Calculated properties

formula, space group, case, method, remark, result, experimental value
hexagonal Ba6AgIn, No. 187, -, DFT-PBEsol, doubtful, lattice constant c 5.952 Å; mean distance to the nearest neighbour 3.677 Å; shortest distance from In to its first shell of neighbours 3.669 Å, -
hexagonal AgC6, No. 191, -, DFT-PBEsol, doubtful, lattice constant c 6.042 Å, -
tetragonal WAl4, No. 87, (100) plane strained biaxially by -1.2%, DFT-PBE, -, lattice constant c 3.542 Å, -
hexagonal NbWTe4, No. 187, [11-20] axis strained uniaxially by -1%, rev-vdW-DF2, -, lattice constant c 13.94 Å; density 8.417 g/cm³; mean distance to the nearest neighbour 2.766 Å; shortest distance from Nb to its first shell of neighbours 2.789 Å; longest distance from Nb to its first shell of neighbours 2.796 Å; mean transverse strain 0.298 %, -
hexagonal Pt4Ge3Si3, No. 187, [11-20] axis strained uniaxially by +1%, DFT-PBE, -, lattice constant c 12.35 Å; density 10.36 g/cm³; mean distance to the nearest neighbour 2.527 Å; shortest distance from Pt to its first shell of neighbours 2.477 Å; longest distance from Pt to its first shell of neighbours 2.788 Å; mean transverse strain -0.421 %, -
NbTi2MoS8, P-6m2, -0.8% uniaxial strain along [11-20], PBE+D3(BJ), -, lattice constant c 23.55 Å; density 4.164 g/cm³; mean distance to the nearest neighbour 2.422 Å; shortest distance from Nb to its first shell of neighbours 2.452 Å; longest distance from Nb to its first shell of neighbours 2.458 Å; mean transverse strain 0.218 %, -
hexagonal WMoSb2, No. 187, (10-10) plane strained biaxially by -0.8%, DFT-PBE, -, lattice constant c 7.197 Å; density 10.92 g/cm³; mean distance to the nearest neighbour 2.734 Å; shortest distance from Sb to its first shell of neighbours 2.732 Å; longest distance from Sb to its first shell of neighbours 2.744 Å; strain normal to the (10-10) plane 0.934 %, -
WC-type MoP, -, (10-10) plane strained biaxially by -1%, DFT-PBE, -, lattice constant c 3.163 Å; density 7.338 g/cm³; mean distance to the nearest neighbour 2.446 Å; shortest distance from Mo to its first shell of neighbours 2.446 Å; longest distance from Mo to its first shell of neighbours 2.454 Å; strain normal to the (10-10) plane 0.814 %, "unstrained MoP (WC type, hexagonal, P-6m2): a = 3.23, c = 3.207 Å; unstrained MoP (hexagonal, P-6m2): density = 7.34 g/cm³ (298 K)"
MgZnO2, R-3m, +1% uniaxial strain along [11-20], DFT-PBEsol, -, lattice constant c 29.29 Å; density 5.266 g/cm³; mean distance to the nearest neighbour 2.106 Å; shortest distance from Zn to its first shell of neighbours 2.123 Å; longest distance from Zn to its first shell of neighbours 2.152 Å; mean transverse strain -0.258 %, -
Cd2SeS, P-4m2, -1% uniaxial strain along [100], DFT-PBEsol, -, lattice constant c 6.005 Å; density 5.283 g/cm³; mean distance to the nearest neighbour 2.558 Å; shortest distance from Cd to its first shell of neighbours 2.536 Å; longest distance from Cd to its first shell of neighbours 2.622 Å; mean transverse strain 0.365 %, -
rhombohedral Ag6SiMoO8, No. 146, (10-10) plane strained biaxially by +0.75%, DFT-PBE, -, lattice constant c 10.17 Å; density 5.880 g/cm³; mean distance to the nearest neighbour 1.898 Å; shortest distance from O to its first shell of neighbours 1.663 Å; longest distance from O to its first shell of neighbours 1.806 Å; strain normal to the (10-10) plane -1.111 %, -
zircon (ZrSiO4), -, (100) plane strained biaxially by +1.5%, DFT-PBE, -, lattice constant c 6.115 Å; density 4.433 g/cm³; mean distance to the nearest neighbour 1.731 Å; shortest distance from Si to its first shell of neighbours 1.648 Å; longest distance from Si to its first shell of neighbours 1.651 Å; strain normal to the (100) plane -0.801 %, "unstrained ZrSiO4 (zircon, I41/amd): a = 6.59, c = 5.99 Å, density = 4.68 g/cm³ (theoretical density)"
beta-Si3N4, -, [1-100] axis strained uniaxially by -2.4%, DFT-PBEsol, -, lattice constant c 2.920 Å; density 3.211 g/cm³; mean distance to the nearest neighbour 1.729 Å; shortest distance from Si to its first shell of neighbours 1.721 Å; longest distance from Si to its first shell of neighbours 1.741 Å; mean transverse strain 0.681 %, "unstrained Si3N4 (β, P63/m): a = 7.608, c = 2.911 Å, density = 3.1 g/cm³ (ceramic, hot-pressed)"
trigonal TiSn3S7Se, No. 156, [11-20] axis strained uniaxially by -3%, rev-vdW-DF2, -, lattice constant c 23.78 Å; density 4.402 g/cm³; mean distance to the nearest neighbour 2.539 Å; shortest distance from Ti to its first shell of neighbours 2.431 Å; longest distance from Ti to its first shell of neighbours 2.551 Å; mean transverse strain 0.740 %, -
tetragonal Ba2TaSnO6, No. 123, (100) plane strained biaxially by -1.2%, DFT-PBEsol, -, lattice constant c 8.329 Å; density 7.812 g/cm³; mean distance to the nearest neighbour 2.197 Å; shortest distance from Ba to its first shell of neighbours 2.899 Å; longest distance from Ba to its first shell of neighbours 2.970 Å; strain normal to the (100) plane 0.606 %, -
tetragonal Sr2TiSnO6, No. 87, (100) plane strained biaxially by -4.5%, DFT-PBEsol, -, lattice constant c 7.668 Å; density 6.146 g/cm³; mean distance to the nearest neighbour 2.038 Å; shortest distance from Sn to its first shell of neighbours 1.966 Å; longest distance from Sn to its first shell of neighbours 2.045 Å; strain normal to the (100) plane 3.568 %, -
tetragonal MnCo4Ni3, No. 115, (100) plane strained biaxially by -3%, DFT-PBEsol, -, lattice constant c 6.697 Å; density 9.404 g/cm³; mean distance to the nearest neighbour 2.365 Å; shortest distance from Mn to its first shell of neighbours 2.404 Å; longest distance from Mn to its first shell of neighbours 2.515 Å; strain normal to the (100) plane 3.245 %, -
rhombohedral PbSiF6, No. 148, (10-10) plane strained biaxially by +1%, DFT (LDA), -, lattice constant c 14.08 Å; density 5.725 g/cm³; mean distance to the nearest neighbour 1.779 Å; shortest distance from Pb to its first shell of neighbours 2.455 Å; longest distance from Pb to its first shell of neighbours 2.468 Å; strain normal to the (10-10) plane -0.901 %, -
trigonal Ge7Si5, No. 156, (10-10) plane strained biaxially by +3%, DFT-r2SCAN, -, lattice constant c 20.02 Å; density 3.976 g/cm³; mean distance to the nearest neighbour 2.420 Å; shortest distance from Si to its first shell of neighbours 2.393 Å; longest distance from Si to its first shell of neighbours 2.479 Å; strain normal to the (10-10) plane -1.241 %, -
tetragonal Cs2AgSbI6, No. 123, (100) plane strained biaxially by +1.2%, DFT-PBEsol, -, lattice constant c 12.22 Å; density 4.881 g/cm³; mean distance to the nearest neighbour 3.150 Å; shortest distance from I to its first shell of neighbours 2.930 Å; longest distance from I to its first shell of neighbours 3.116 Å; strain normal to the (100) plane -0.683 %, -
rhombohedral HgZnSeTe, No. 160, (10-10) plane strained biaxially by -2%, DFT-r2SCAN, -, lattice constant c 20.79 Å; density 6.918 g/cm³; mean distance to the nearest neighbour 2.537 Å; shortest distance from Se to its first shell of neighbours 2.421 Å; longest distance from Se to its first shell of neighbours 2.673 Å; strain normal to the (10-10) plane 1.939 %, -
trigonal Ga3AlN4, No. 156, (10-10) plane strained biaxially by -2.4%, DFT-PBEsol, -, lattice constant c 10.03 Å; density 5.625 g/cm³; mean distance to the nearest neighbour 1.903 Å; shortest distance from N to its first shell of neighbours 1.870 Å; longest distance from N to its first shell of neighbours 1.931 Å; strain normal to the (10-10) plane 1.606 %, -
tetragonal HfZrCo6B, No. 99, (100) plane strained biaxially by -2.4%, DFT-PBE, -, lattice constant c 7.167 Å; density 9.973 g/cm³; mean distance to the nearest neighbour 2.196 Å; shortest distance from B to its first shell of neighbours 1.879 Å; longest distance from B to its first shell of neighbours 1.962 Å; strain normal to the (100) plane 1.911 %, -
trigonal Bi2Se, No. 164, (10-10) plane strained biaxially by -1.2%, DFT-PBEsol, -, lattice constant c 23.69 Å; density 9.247 g/cm³; mean distance to the nearest neighbour 3.004 Å; shortest distance from Se to its first shell of neighbours 2.922 Å; longest distance from Se to its first shell of neighbours 3.222 Å; strain normal to the (10-10) plane 1.364 %, -